First-principles data

RhTi₃S₆ (R3̄) was studied in r²SCAN, where its density ρ equals 4.22 g/cc, its decomposition energy ΔEd (compound minus competing phases) equals -7 meV/atom, its E_coh equals 5.13 eV per atom and its density of states at the Fermi level equals 0.52 per eV per atom. Within r²SCAN, Ru₃Rh₇ (C2/m) is found to have a density ρ of 12.45 g/cc, a decomposition energy ΔEd (compound minus competing phases) of 34 meV/atom, an E_coh of 5.67 eV per atom and a density of states at the Fermi level of 1.07 per eV per atom. Within r²SCAN, Hf₂Ti₃N₄ (P3̄m1) is found to have a density ρ of 8.96 g/cc, a decomposition energy ΔEd (compound minus competing phases) of 65 meV/atom, an E_coh of 6.84 eV per atom and a density of states at the Fermi level of 0.37 per eV per atom. Within r²SCAN+rVV10, sodium trihydroxozincate (P4₂bc) is found to have a density ρ of 3.13 g/cc, a decomposition energy ΔEd (compound minus competing phases) of -6 meV/atom and an E_coh of 3.69 eV per atom. Ac₄Ir₆O₁₉ (I23) was studied in r²SCAN, where its density ρ equals 10.11 g/cc, its decomposition energy ΔEd (compound minus competing phases) equals -15 meV/atom and its E_coh equals 5.75 eV per atom. Within r²SCAN, Cr₃Rh₇ (Amm2) is found to have a density ρ of 10.78 g/cc, a decomposition energy ΔEd (compound minus competing phases) of 51 meV/atom, an E_coh of 4.96 eV per atom and a density of states at the Fermi level of 0.91 per eV per atom. UHSe (P6̄m2) was studied in r²SCAN, where its density ρ equals 9.68 g/cc, its decomposition energy ΔEd (compound minus competing phases) equals -92 meV/atom and its E_coh equals 4.69 eV per atom. As measured, SnS (Pnma) has a cohesive energy of 682 kJ/mol (heats of formation). As measured, SnS (orthorhombic, Pnma) has a density of 5.08 g/cm³. rock-salt tin monosulfide was studied in r²SCAN+rVV10, where its density ρ equals 5.19 g/cc, its E_coh equals 3.70 eV per atom and its density of states at the Fermi level equals 0.01 per eV per atom. Within r²SCAN, LaTiN2 (R-3m) is found to have a density ρ of 6.88 g/cc, a decomposition energy ΔEd (compound minus competing phases) of 194 meV/atom, an E_coh of 6.09 eV per atom and a density of states at the Fermi level of 0.30 per eV per atom. Within r²SCAN, LiGeBO₄ (I4̄) is found to have a density ρ of 3.67 g/cc, a decomposition energy ΔEd (compound minus competing phases) of -16 meV/atom and an E_coh of 5.55 eV per atom. Experimentally, Al4SiO8 (mullite) has a density of 3.08 g/cm³ (white fused mullite, 77.7% Al2O3). Al4SiO8 (C2/m) was studied in r²SCAN, where its density ρ equals 3.55 g/cc, its decomposition energy ΔEd (compound minus competing phases) equals 61 meV/atom and its E_coh equals 6.40 eV per atom. Ca₃ErPd₄ (P4/mmm) was studied in r²SCAN, where its density ρ equals 6.93 g/cc, its decomposition energy ΔEd (compound minus competing phases) equals 2 meV/atom and its density of states at the Fermi level equals 0.35 per eV per atom.